Formula  Symmetry  Case  Theory  Remark  Result
diamond cubic Si  -  bismuth-phosphorus pair (Bi_Si–P_Si)  HSE06  -  net spin moment at charge +2 0 Bohr magnetons; net spin moment at charge +1 1 Bohr magnetons; net spin moment at charge 0 0 Bohr magnetons
trigonal YSc2N3  P-3m1  substitutional holmium on the yttrium site, at the chemical potential limit most favorable to the defect  r2SCAN with HSE06 band edges  -  midgap formation energy 0.01 eV
tetragonal BaAu2Se2  I41/amd  (001) slab, Se termination above a half-occupied layer of Ba and 2 Au, from the bulk band edges  HSE06  -  IP 5.16 eV
NaPrTiO4  P4/nmm  neutral Na vacancy, Na-rich  r²SCAN  -  formation enthalpy 4.20 eV
alpha-quartz GeO2  P3121  hydrogen-hydrogen pair (H_i–H_i)  HSE06  -  association energy (Fermi level at the host's own trapped hole's level, energy cost of separating the pair) -0.61 eV; association energy (EF at midgap, energy cost of separating the pair) -0.61 eV; association energy (neutral pair from neutral constituents, energy cost of separating the pair) 2.59 eV
rhombohedral Ca8AsP3I4  R-3m  missing arsenic atom  HSE06  further charges may be stable  (+2/+1) level relative to the valence band maximum 0.90 eV; (+2/+1) level's depth below the conduction band minimum 1.37 eV
tetragonal CaCuSF  P4/nmm  substitutional neodymium on the calcium site, at the chemical potential limit most favorable to the defect  r2SCAN with HSE06 band edges  further charges may be stable  midgap formation energy 0.96 eV
baddeleyite-type TiO2  P21/c  (100) surface, ending in O over Ti  r²SCAN  -  Δz of surface O (positive away from the slab center) -0.05 Å
monoclinic MgAgAu4  C2/m  (110) slab, Au termination above Ag  r²SCAN  -  work function φ 4.60 eV
rhombohedral ScRhF6  R-3  rhodium self-interstitial  HSE06  -  (+3/+2) level relative to the valence band maximum 0.14 eV; (+3/+2) level's depth below the conduction band minimum 4.18 eV; (+2/+1) level relative to the valence band maximum 1.50 eV; (+2/+1) level's depth below the conduction band minimum 2.83 eV; (+1/0) level relative to the valence band maximum 3.02 eV; (+1/0) level's depth below the conduction band minimum 1.30 eV
zircon-type HfSiO4  -  titanium-vacancy pair (Ti_Hf–v_Hf)  r²SCAN  the host may rearrange around Ti_Hf–v_Hf(+1)  (+1/0) level relative to the valence band maximum 0.22 eV
Ca4Bi2O  I4/mmm  Te on Bi's site, in the growth that favours it most  r2SCAN+rVV10 with HSE06 band edges  -  defect formation energy at the valence band maximum (q = +1) -0.88 eV; defect formation energy at the valence band maximum (q = 0) 0.54 eV